Calculated properties

lead cadmium tin selenide Pb6CdSnSe8 in P2/m, monoclinic, uniaxially strained by -0.5% along [100] by DFT (PBEsol) -> ΔE vs. the undeformed cell 0.112 meV per atom, axial stress under uniaxial loading (tensile positive) -0.232 GPa
Sb4S3 in R-3m, rhombohedral, (0001)-plane biaxial strain: -2% by DFT-LDA (remark: doubtful: it relaxed to a cell whose proportions differ from the given one's by over 8%) -> ΔE vs. the undeformed cell 6.323 meV per atom, mean in-plane stress (negative in compression) -2.048 GPa
alpha-cadmium diphosphide, (100)-plane biaxial strain: +2% by PET-MAD-S 1.6 (machine-learned potential) -> ΔE vs. the undeformed cell 5.145 meV per atom, mean in-plane stress (negative in compression) 1.738 GPa
Mg-Ni-Al compound Mg2NiAl in P63/mmc, hexagonal, uniaxially strained by +0.75% along [1-100] by PET-OMat-S (machine-learned potential) -> ΔE vs. the undeformed cell 0.297 meV per atom, axial stress under uniaxial loading (tensile positive) 0.736 GPa
Lu3InC in Pm-3m, -0.8% biaxial strain in the (110) plane by PET-OMat-S (machine-learned potential) -> ΔE vs. the undeformed cell 1.877 meV per atom, mean in-plane stress (negative in compression) -1.726 GPa
Pt2Ge2TeSe in P21, +2% uniaxial strain along [010] by DFT (PBEsol) -> ΔE vs. the undeformed cell 4.954 meV per atom, axial stress under uniaxial loading (tensile positive) 4.181 GPa
magnesium gold indium sulfide Mg2AuInS4 in I-42m, tetragonal, biaxially strained by +3% in the (001) plane, cell otherwise fixed by PET-MAD-S 1.6 (machine-learned potential) -> ΔE vs. the undeformed cell 15.74 meV per atom, mean in-plane stress (negative in compression) 3.375 GPa
Co-Ni-Cu compound CoNi5Cu4 in P4/mmm, tetragonal, [100] axis strained by -2.4%, remaining dimensions unchanged by EAM (force field) -> ΔE vs. the undeformed cell 6.340 meV per atom, axial stress under uniaxial loading (tensile positive) -7.834 GPa
MnFe2Ni8 in C2/m, +3.6% uniaxial strain along [100], other dimensions held by DFT (PBEsol) (remark: doubtful) -> ΔE vs. the undeformed cell 14.13 meV per atom
Cd3SSe2 in P3m1, trigonal, uniaxially strained by +2.4% along [0001] by DFT (PBEsol) -> ΔE vs. the undeformed cell 2.900 meV per atom, axial stress under uniaxial loading (tensile positive) 1.547 GPa
titanium(II) chloride (TiCl2) in Fmm2, orthorhombic, biaxially strained by +1% in the (010) plane, cell otherwise fixed by PET-OMat-S+D3(BJ) (machine-learned potential) -> ΔE vs. the undeformed cell 1.970 meV per atom, mean in-plane stress (negative in compression) 1.633 GPa
Ba2CdS3 in Pnma, +5.4% shear strain between [100] and [001] by PET-MAD-S 1.6 (machine-learned potential) -> ΔE vs. the undeformed cell 6.440 meV per atom, shearing stress (τ) 1.334 GPa
Ag3CuS2 in I41/a, +1.6% biaxial strain in the (001) plane by SevenNet-0 (machine-learned potential) -> ΔE vs. the undeformed cell 1.231 meV per atom, mean in-plane stress (negative in compression) 0.624 GPa
Ba-Mg-Cu compound BaMgCu in P4/nmm, tetragonal, (001)-plane biaxial strain: +2% by DFT (PBEsol) (remark: doubtful) -> ΔE vs. the undeformed cell 1.195 meV per atom
AuGeSb in F-43m, +1% uniaxial strain along [110] by MACE-MPA-0 (machine-learned potential) -> ΔE vs. the undeformed cell 0.108 meV per atom, axial stress under uniaxial loading (tensile positive) 0.141 GPa
Sn2Ge13Si in P3m1, +3.6% shear strain between [0001] and [11-20] by r2SCAN meta-GGA -> ΔE vs. the undeformed cell 3.985 meV per atom, shearing stress (τ) 1.464 GPa
scandium dioxide (ScO2) in C2/m, monoclinic, biaxially strained by +2.4% in the (001) plane, cell otherwise fixed by SevenNet-l3i5+D3(BJ) (machine-learned potential) -> ΔE vs. the undeformed cell 13.74 meV per atom, mean in-plane stress (negative in compression) 8.202 GPa
AgCdGaTe2Se in Cc, monoclinic, (100)-plane biaxial strain: -1.5% by MACE-MPA-0 (machine-learned potential) -> ΔE vs. the undeformed cell 3.183 meV per atom, mean in-plane stress (negative in compression) -1.098 GPa
cuprous nitride (Cu3N) in Pm-3m, cubic, (110)-plane biaxial strain: -0.8% by r²SCAN+D3(BJ)-ATM -> ΔE vs. the undeformed cell 0.974 meV per atom, mean in-plane stress (negative in compression) -1.463 GPa
Co-Ni-Ta-V compound Co6NiTa2V2 in P3m1, trigonal, (0001)-plane biaxial strain: -4.5% by MACE-MPA-0 (machine-learned potential) -> ΔE vs. the undeformed cell 71.93 meV per atom, mean in-plane stress (negative in compression) -19.87 GPa
In4PbGe3Te4 in Pm, monoclinic, (001)-plane biaxial strain: +1.5% by rVV10 -> ΔE vs. the undeformed cell 3.217 meV per atom, mean in-plane stress (negative in compression) 0.965 GPa
orthorhombic-II hafnium dioxide, uniaxially strained by +2% along [010] by PET-MAD-S 1.6 (machine-learned potential) -> ΔE vs. the undeformed cell 3.726 meV per atom, axial stress under uniaxial loading (tensile positive) 5.847 GPa
tungsten titanium silicide WTiSi2 in Pmn21, orthorhombic, (010)-plane biaxial strain: -3.6% by PET-MAD-S 1.6 (machine-learned potential) (remark: doubtful: it relaxed to a cell whose proportions differ from the given one's by over 8%) -> ΔE vs. the undeformed cell 39.04 meV per atom, mean in-plane stress (negative in compression) -12.15 GPa
ordered InP0.2As0.8 in Imm2, orthorhombic, (100)-plane biaxial strain: +1.5% by vdW-DF-cx -> ΔE vs. the undeformed cell 4.183 meV per atom, mean in-plane stress (negative in compression) 1.547 GPa